| Crystal | Case | Method | Remark | Result |
|---|---|---|---|---|
| monoclinic HfO2(010) slab contacted on both sides by TiN(001), with a surplus of 3.7 O atoms nm⁻² | interstitial O (1.7 Å into the monoclinic HfO2(010) from the electrode's outer plane; nearest its centre are O at 0.0 Å, Ti at 1.9 Å and Hf at 2.0 Å) in a stack | PBEsol on r2SCAN geometries | atoms' shifts narrowly missed their lab check; one small model of the interface; includes a wider rearrangement of the stack | change in initial-state Ti 2p binding energy caused by the defect at one atom 1.9 Å from its centre 0.39 eV; change in initial-state Hf 4f binding energy caused by the defect at one atom 2.0 Å from its centre -0.44 eV; change in initial-state Ti 2p binding energy caused by the defect at one atom 2.0 Å from its centre 0.35 eV; initial-state O 1s core-electron binding energy shift (ΔCEBE) induced by the defect on one atom lying 2.4 Å from its centre, the lower in value of 2 classes at that radius -0.29 eV; defect-induced ΔEB(O 1s) (initial state, one atom 2.4 Å from the defect center, higher of 2 distinct values there) -0.11 eV; mean initial-state N 1s core-level shift (CLS) in binding energy due to the defect for 2 atoms at 2.5 Å from its centre -0.22 eV |
| TiN(111)/o-Hf0.5Zr0.5O2/TiN(111) capacitor | N on O's site (1.4 Å outside the electrode's outer plane that the polarization points away from; nearest its centre are N at 0.0 Å, Ti at 2.1 Å and Ti at 2.1 Å) in a stack | PBEsol on r2SCAN geometries | atoms' shifts narrowly missed their lab check; one small model of the interface; the stack's own moments are left out | change in initial-state Ti 2p binding energy caused by the defect at one atom 3.7 Å from its centre 0.02 eV |
| a-HfO2 between two Ti3AlC(001) contacts | Si on Hf's site (3.2 Å into the amorphous HfO2 from the electrode's outer plane; nearest its centre are Si at 0.0 Å, O at 1.6 Å and O at 1.6 Å) in a stack | PBEsol on r2SCAN geometries | atoms' shifts narrowly missed their lab check; one small model of the interface; the stack's own moments are left out | change in initial-state Ti 2p binding energy caused by the defect at one atom 3.5 Å from its centre -0.04 eV; change in initial-state Hf 4f binding energy caused by the defect at one atom 3.7 Å from its centre 0.28 eV; change in initial-state O 1s binding energy caused by the defect at one atom 3.7 Å from its centre 0.18 eV |
| a-HfO2/a-SiO2 between TiN(001) electrodes with 1.7 extra O atoms per nm² | interstitial O (2.0 Å into the amorphous HfO2 from the electrode's outer plane; nearest its centre are O at 0.0 Å, Ti at 2.0 Å and Hf at 2.1 Å) in a stack | PBEsol on r2SCAN geometries | atoms' shifts narrowly missed their lab check; one small model of the interface; includes a wider rearrangement of the stack; atoms move off their sites | change in initial-state Ti 2p binding energy caused by the defect at one atom 2.0 Å from its centre 0.41 eV; initial-state Hf 4f core-electron binding energy shift (ΔCEBE) induced by the defect on one atom lying 2.1 Å from its centre, the lower in value of 2 classes at that radius -0.25 eV; defect-induced ΔEB(Hf 4f) (initial state, one atom 2.1 Å from the defect center, higher of 2 distinct values there) 0.11 eV; change in initial-state O 1s binding energy caused by the defect at one atom 2.6 Å from its centre -0.22 eV; change in initial-state N 1s binding energy caused by the defect at one atom 2.7 Å from its centre -0.43 eV; change in initial-state N 1s binding energy caused by the defect at one atom 2.8 Å from its centre -0.12 eV |